Simulation summary

Calculations on MnY2Mg2S6 [C2/m, No. 12] with MACE-MPA-0 (machine-learned potential) yield a bulk modulus of 53 GPa.

With HSE06 hybrid DFT, we obtain for NiCs3O2 [P42/mnm, No. 136] a magnetic moment of 0.17 μB per atom.

With LDA (VWN), we obtain for Cu2Co5Ru [Immm, No. 71] (+4.5% [001]/[100] shear strain) a magnetic moment of 0.98 μB per atom.

With N12-SX, we obtain for SnMgPbS3 [P3m1, No. 156] a computed band gap of 0.60 eV.

With HSE06 hybrid DFT, we obtain for SnNd2LaO [P4/mmm, No. 123] (biaxially strained by +2% in the (001) plane, cell otherwise fixed) a computed band gap of 0.00 eV.

Calculations on Ni5AuIn2 [I4/mmm] with optB88-vdW yield a density of states within about 0.2 eV of the Fermi level of 0.942 states/eV per atom and a largest spin moment on one atom of 0.122 μB.

With r2SCAN meta-GGA, we obtain for CuCo3N [Pm-3m, No. 221] an elastic constant C44 of 75.91 GPa, a largest spin moment on one atom of 1.644 μB, a Poisson's ratio (Hill average) of 0.297, a longitudinal speed of sound in a polycrystal of 6.497 km/s, a transverse speed of sound in a polycrystal of 3.488 km/s and an elastic Debye temperature of 532.5 K.

With HSE06 hybrid DFT, we obtain for Co3Pd2 [P4/mmm] (on the lattice of Co3Ni2) a computed band gap of 0.00 eV.